- Ga11O15N (space group P1): HSE06 magnetic moment per atom 0.0 μB/atom
- Ba2InO (space group Cmcm): r²SCAN+rVV10 magnetic moment per atom 0.0 μB/atom
- AlAsO3 (space group Pnma): HSE06 magnetic moment per atom 0.0 μB/atom
- lithium tin phosphide (LiSnP) (space group R-3m): r2SCAN magnetic moment per atom 0.0 μB/atom